Computed values

Crystal & System & Functional & Remark & Result \\
\hline
α-cristobalite SiO$_{2}$(101) with a single-silanol density of 4.9 nm⁻² & band of the Si-O stretch of OH bonded to In and Si (mixed with the motion of the slab's own bonds; one mode per cell) at the reacting site after the step O-H* + InMe3 → O-InMe2* + CH4, 1.6 nm² cell & rev-vdW-DF2 & such values missed their lab check in r2SCAN+rVV10; the product may have lower forms & harmonic frequency ω 832 cm^-1 \\
otherwise H-terminated Si(110) & band of the scissor of BH2 bonded to Si (one mode per cell) at the reacting site after the step BH3(g) → BH2* + H* (at two bonded surface atoms (bare Si and bare Si)), 1.3 nm² cell & rev-vdW-DF2 & the product may have lower forms & harmonic frequency ω 1097 cm^-1 \\
β-Si$_{3}$N$_{4}$ & nearest-neighbor C$_\text{Si}$–P$_\text{Si}$ pair, charge -3, C1 symmetry, local vibrational mode: the 3rd highest of 5 found about its light atoms, in a phonon gap & PBEsol at r²SCAN's lattice & its lab check passed, but had no case like this; the defect has a further local mode, which wasn't calculated; further local modes may be missing & harmonic frequency ω 797 cm^-1 \\
hydroxylated monoclinic HfO2(-111), with 2.3 terminal OH and 2.3 bridging OH per nm² & band of the bend of OH bonded to two Hf (the 2nd highest in wavenumber of 5 such; 2 modes per cell) at the reacting site after the step O-H* + HfI4 → O-HfI3* + HI, 1.3 nm² cell & rev-vdW-DF2 & such values missed their lab check in r2SCAN+rVV10; the product may have lower forms & intensity-weighted centroid of the harmonic frequencies 968 cm^-1 \\